1. N vacancy near the interface of SiO2 deposited on the polar faces of Al0.25Ga0.75N, 3.9 Å into the Al0.25Ga0.75N from interface 1, the metal face, (0001), of Al0.25Ga0.75N against SiO2, at a site bonded to 2 Al + 2 Ga: HSE06 (remark: one site in one model; includes a wider rearrangement of the stack; this method missed its lab check) vertical charge transition level above the Al0.25Ga0.75N VBM (charge +1 → 0) 3.98 eV, relaxation energy after the vertical transition from charge +1 to 0 0.73 eV, vertical charge transition level above the Al0.25Ga0.75N VBM (charge 0 → +1) 2.38 eV, relaxation energy after the vertical transition from charge 0 to +1 0.87 eV, configuration coordinate displacement ΔQ for the +1/0 transition 3.3 amu^½ Å